{"formula": "HgPd₂Se₃", "sg": "R-3m", "xc": "r2SCAN+rVV10", "density [g/cm³]": 7.54, "energy above competing phases [meV/atom]": 73, "cohesive energy [eV/atom]": 3.26}
{"formula": "K2NaSbSe4", "sg": "I-42m", "xc": "r2SCAN+rVV10", "density [g/cm³]": 3.85, "energy above competing phases [meV/atom]": -11, "cohesive energy [eV/atom]": 3.06}
{"formula": "Ti₃RhB₄", "sg": "Pmmm", "xc": "r²SCAN", "density [g/cm³]": 5.98, "energy above competing phases [meV/atom]": 12, "cohesive energy [eV/atom]": 6.56, "states at Fermi level [per eV per atom]": 0.35}
{"formula": "KHBr4", "sg": "Cm", "xc": "r²SCAN", "density [g/cm³]": 3.31, "cohesive energy [eV/atom]": 2.17}
{"formula": "NaLa3Zn4I2", "sg": "R-3m", "xc": "r²SCAN", "density [g/cm³]": 5.59, "energy above competing phases [meV/atom]": 23, "cohesive energy [eV/atom]": 2.92, "states at Fermi level [per eV per atom]": 0.24}
{"formula": "LiYSe₂", "sg": "R-3m", "case": "spin polarisation off", "xc": "r2SCAN+rVV10", "density [g/cm³]": 4.62, "cohesive energy [eV/atom]": 4.81}
{"formula": "CsSnSb", "sg": "P63mc", "xc": "r²SCAN", "density [g/cm³]": 4.94, "energy above competing phases [meV/atom]": -2, "cohesive energy [eV/atom]": 2.61}
{"formula": "ordered CuIn₀.₅Ga₀.₅O₂", "sg": "R-3m", "xc": "r²SCAN", "density [g/cm³]": 6.36, "energy above competing phases [meV/atom]": 65, "cohesive energy [eV/atom]": 4.41}